When a freestanding Al<sub>2</sub>O<sub>3</sub> thin film with (010) surfaces and 5 cation layers derived from the bulk θ structure (C2/m) (indexed with a = 11.8 Å, b = 2.9 Å, c = 5.6 Å, no adsorbates) is calculated with r2SCAN+rVV10 (remark: not checked against measurements; it may have no barrier to the lower form; only metastable), the average M–O_2c bond length at the lower-vacuum-level surface is 1.71 angstrom, the average Bader charge of O bonded to 2 cations at the surface with the lower vacuum level is -1.62 e, the average M–O_3c bond length at the lower-vacuum-level surface is 1.84 angstrom, the average Bader charge of O bonded to 3 cations at the surface with the lower vacuum level is -1.66 e, the average M–O_4c bond length at the lower-vacuum-level surface is 1.91 angstrom and the average Bader charge of O bonded to 4 cations at the surface with the lower vacuum level is -1.69 e.
When interstitial O in amorphous In-Ga-Zn oxide (In:Ga:Zn = 3:1:1) (at a site where it rests at charge 0 as a peroxide ion, with O bonded to Zn at 2.01 Å, Zn at 2.01 Å, Zn at 2.09 Å, and O bonded to Zn at 1.95 Å, In at 2.42 Å, Zn at 2.46 Å, Fermi level at the conduction band minimum, against ½O2) is calculated with r2SCAN (remark: a learned potential made the glass; not checked against measurements, and a related check on crystals missed; one site in one model), the formation energy in charge state 0 is 0.92 eV and the formation energy in charge state -2 is -0.44 eV.
When a 180° domain wall of (010) orientation in ZrO<sub>2</sub> in its polar orthorhombic Pca2_1 structure (tetragonal distortion pattern preserved, polar layers offset by half a unit cell, strain perpendicular to the polar axis of +3% along a and 0% along b) is calculated with HSE06 on r2SCAN+rVV10 geometries (remark: not checked against measurements), the calculated electronic band gap (of a single domain, on the supercell's k-mesh) is 5.5 eV, the calculated electronic band gap (with the walls, on the supercell's k-mesh) is 5.5 eV, the E<sub>VBM</sub> − E<sub>VBM</sub>(single domain) is 0.03 eV and the change in conduction band minimum from the single-domain value is 0.03 eV.
When a Ga atom (neighbours O at 1.78, 1.84, 1.85 and 1.86 Å; nearest metal Zn at 2.81 Å) in amorphous In-Ga-Zn oxide (In:Ga:Zn = 2:1:2) (defect-free, quenched sample 4) is calculated with LAK ΔSCF on r2SCAN geometries (remark: not checked against measurements; a learned potential made the glass), the Ga 2p binding energy relative to the average for gallium in the defect-free film is -0.25 eV.
When a neutral Ru vacancy in RuTi (Pm-3m) is calculated with RPBE on r2SCAN geometries (remark: not checked against measurements), the E<sub>f</sub> (bulk Ru reference) is 2.51 eV.
We ran r2SCAN on an O atom (bonded to 4 Ga; 3.59 Å from the defect) at interstitial H (charge -1; as H on metal; nearest metals Ga at 1.6 Å, Ga at 2.5 Å, Ga at 2.6 Å, Ga at 2.8 Å and Ga at 3.7 Å) in a-Ga<sub>2</sub>O<sub>3</sub> (remark: such values missed their lab check; a learned potential made the glass; usually not the lowest form at this charge; includes a lasting rearrangement of the glass) and found that its C_Q(¹⁷O) is -2.71 MHz and its asymmetry parameter of the nuclear quadrupole interaction is 0.75.
We ran r2SCAN + T-matrix and Boltzmann transport on a P-for-B substitution (P<sub>B</sub>) in c-BAs (+1 charge state with 1 unpaired e⁻, excluding scattering by free carriers) (remark: this method missed its lab check on dopants that give free carriers; leaves out scattering by the defect's spin or reorientation; rough, as it's largely extrapolated to long waves; rough, as its electronic state depends on the k-points) and found that its κ<sub>lat</sub>(300 K) at a defect concentration of 1×10²¹ cm⁻³ is 29.7 W/m-K.
We ran transition-state theory on r2SCAN-D4//PBE0-D3(BJ) on the gas-phase reaction Ru(dmpd)2 + H2 → Ru(dmpd)H + Hdmpd (dmpd: 2,4-dimethylpentadienyl) (remark: not checked against measurements; the saddle lies below the separated products; oxidative addition wasn't searched) and found that its log10 of the reaction frequency per molecule (s⁻¹) in 100 Pa of co-reactant at 200 °C is -11.8, its log10 of the reaction frequency per molecule (s⁻¹) in 100 Pa of co-reactant at 300 °C is -7.6 and its log10 of the reaction frequency per molecule (s⁻¹) in 100 Pa of co-reactant at 400 °C is -4.7.
When the reaction H* + H* → H2(g) (recombinative desorption) at neighbouring atoms of two dimers in one row (Si-H and Si-H) on otherwise clean Si(001) 2×1 surface with one substitutional As atom dimerised with the first atom (A = 2.36 nm² per surface cell) is calculated with transition-state theory on RPBE//r2SCAN+rVV10 (remark: r2SCAN+rVV10 missed its lab check on barriers; a bare dimer is flat rather than buckled in some state), the log10 of the rate constant in s⁻¹ at 400 °C is -0.9, the log10 of the rate constant in s⁻¹ at 600 °C is 2.6, the log10 of the rate constant in s⁻¹ at 800 °C is 4.8 and the log10 of the rate constant in s⁻¹ at 1000 °C is 6.3.
We ran harmonic transition-state theory on r2SCAN+rVV10//rev-vdW-DF2 on the reaction Al(CH3)3Cl* + TiCpCl2* → Ti(CH3)CpCl2* + Al(CH3)2Cl* on Al-terminated Al3Ti(110) (remark: the same calculation in rev-vdW-DF2 missed its lab check on barriers; may include the slab's own magnetism; only an estimate, as no saddle converged) and found that its log₁₀(k<sub>1</sub>/s⁻¹), forward step, per site with θ = 1 for each adsorbed reactant, T = 200 °C is -3.6, its log₁₀(k<sub>1</sub>/s⁻¹), forward step, per site with θ = 1 for each adsorbed reactant, T = 300 °C is -0.5 and its log₁₀(k<sub>1</sub>/s⁻¹), forward step, per site with θ = 1 for each adsorbed reactant, T = 400 °C is 1.7.
We ran r2SCAN on a N interstitial (N<sub>i</sub>) in Al3 Sc1 (Pm-3m) (most favorable position, N surrounded by 4 Al and 2 Sc atoms, with respect to N in gaseous N<sub>2</sub>) (remark: not checked against measurements) and found that its solution energy without ZPE correction is -0.65 eV and its zero-point-corrected energy of solution ΔE<sub>sol</sub> is -0.64 eV.
We ran r2SCAN on a Ga atom (bonded to 5 O; 3.01 Å from the defect) at interstitial H (charge -1; as H on metal; nearest metals Ga at 1.8 Å, In at 2.1 Å, Zn at 2.6 Å, Zn at 2.7 Å and In at 3.0 Å) in amorphous mixed oxide of indium, gallium and zinc in the atomic proportions 2:1:1 (remark: not checked against measurements; a learned potential made the glass; usually not the lowest form at this charge; without the cell's charged background, about 0.2 eV higher per unit of positive charge; with the core hole its sign may differ) and found that its Ga 1s binding energy shift without final-state effects, relative to the Ga average in the defect-free film is 0.03 eV and its defect-induced initial-state shift in the Ga 1s binding energy of the same atom is -0.06 eV.
We ran ωB97M-V/SMD//B3LYP-D4 with 12 explicit outer waters on the aqueous half-reaction [AuCl2(H2O)2]⁺ + 2 e⁻ ⇌ [AuCl2]⁻ + 2 H2O (remark: the method's mean absolute error on like measurements is 0.19 V) and found that its standard electrode potential vs SHE is 1.39 V.
When SiCl<sub>2</sub> adsorbed on the Ir(111) surface is calculated with rev-vdW-DF2 (remark: this method missed its lab check), the energy of adsorption (negative = exothermic) is -3.54 eV and the E<sub>f</sub> [HCl(g)/SiH<sub>4</sub>(g)/H<sub>2</sub>(g) reference] is -3.74 eV.
When an O vacancy in amorphous In-Ga oxide (In:Ga = 2:1) (180-atom sample no. 1) is calculated with HISS (remark: a learned potential made the glass; not checked against measurements), the E<sub>C</sub> − ε(+2/0) with each charge state at its lowest-energy site is -0.29 eV.
When N adatom overlayer on Si-terminated TiSi<sub>2</sub>(111) (C54 phase) (in-plane cell area 1.36 nm²) is calculated with RPBE//rev-vdW-DF2 (remark: not checked against measurements; the surface itself rearranges; lies above a mixture of thinner and denser layers in rev-vdW-DF2), the E<sub>form</sub> per adsorbate (mean, 6.6 nm⁻², N<sub>2</sub>(g) reference) is -0.70 eV, the E<sub>form</sub> per adsorbate (mean, 8.8 nm⁻², N<sub>2</sub>(g) reference) is -0.67 eV, the E<sub>form</sub> per adsorbate (mean, 13.2 nm⁻², N<sub>2</sub>(g) reference) is -0.65 eV and the E<sub>form</sub> per adsorbate (mean, 15.4 nm⁻², N<sub>2</sub>(g) reference) is -0.65 eV.
When Fd-3m Si with [In_Si] = 1.5×10²¹ cm⁻³ (3.12% of lattice sites) (periodic dopants in the neutral charge state, lattice vectors of the r2SCAN-relaxed undoped host) is calculated with r2SCAN (remark: the same calculation in HSE06 missed its lab check), the change in m<sub>opt</sub> with SOC relative to without SOC (undoped host, RBA, matched hole density) is 1 %.
When an ordered monolayer of the sulfonic acid C12H26O3S (R-SO3H → RSO3* + H*, R = dodecyl, H* on a surface anion) on bare (101)-oriented anatase TiO<sub>2</sub> substrate (molecules packed at 2.58 per nm², 1 to a cell) is calculated with r2SCAN+rVV10 on rev-vdW-DF2 geometries (remark: not checked against measurements), the SAM formation energy per molecule vs the unfunctionalized surface and gas-phase precursor (negative if exothermic) is -3.04 eV.
When Ti on Si's site at the quadruple Shockley stacking fault (4,4) on (0001) in SiC (P63mc) (4H polytype, Zhdanov numbers counted towards the Si face, charge 0) is calculated with PBEsol on rescaled r2SCAN geometries (VASP) (remark: not checked against measurements), the segregation energy at the site closest to the fault plane (relative to the bulk cubic site, negative if bound) is 0.082 eV and the energy of segregation from the cubic site of the bulk crystal to the preferred site close to the fault (negative when bound) is 0.008 eV.
When polar orthorhombic Hf<sub>0.5</sub>Zr<sub>0.5</sub>O<sub>2</sub> (space group 29) with cation-site Sc at 6.25% and compensating O vacancies on 1.56% of the O sublattice (biaxially strained (+2%) (001) film, one Hf<sub>15</sub>Zr<sub>15</sub>Sc<sub>2</sub>O<sub>63</sub> special quasi-random supercell, monodomain state, direction 1 the long axis and direction 3 the polar axis, with P measured from fluorite) is calculated with LDA (remark: not checked against measurements), the effective thin-film piezoelectric coefficient d<sub>33</sub>,f (substrate-clamped, along the surface normal) is -5.59 pm/V.
When the reaction Sc* + F* + CH3OH(g) → Sc(OCH3)* + HF(g) at a top Sc atom (originally bonded to 5 F) on ScF3(100) at its fivefold site (1.62 nm² cell) is calculated with ωB97M-V//r2SCAN+rVV10 (remark: not checked against measurements), the reaction energy for uptake of the ligand is 0.27 eV.
We ran HSE06 on a Ru interstitial (Ru<sub>i</sub>) in c-Si (charge -1, spin 1/2, about D2d symmetry, nucleus: Ru with 10 Si at 2.44 to 2.73 Å, part of the defect and with the most spin) (remark: not checked against measurements) and found that its ¹⁰¹Ru quadrupole coupling constant C<sub>Q</sub> is -85.3 MHz and its nuclear quadrupole coupling asymmetry η is 0.00.
We ran ωB97X-D3(BJ) on gaseous AlMe3(AsH3)⁺ (doublet, cation of: (arsine)trimethylaluminium) and found that its zero point energy (ZPE) is 3.545 eV.
We ran LDA on polar Pca2₁ ZrO<sub>2</sub> with cation-site Ta and anion-site N fractions of 12.5% and 6.25% respectively (fully relaxed (zero stress), one Zr<sub>28</sub>Ta<sub>4</sub>O<sub>60</sub>N<sub>4</sub> SQS realization, single ferroelectric domain, Voigt axes 1 ∥ long lattice vector and 3 ∥ P counted from fluorite) (remark: not checked against measurements) and found that its piezoelectric tensor component d<sub>33</sub> is -2.4 pm/V, its piezoelectric tensor component d<sub>31</sub> is -1.5 pm/V, its piezoelectric tensor component d<sub>32</sub> is -2.7 pm/V, its piezoelectric tensor component d<sub>15</sub> is -2.9 pm/V, its piezoelectric tensor component d<sub>24</sub> is 9.6 pm/V and its thin-film piezoelectric coefficient d33,f along c, substrate-clamped is -3.86 pm/V.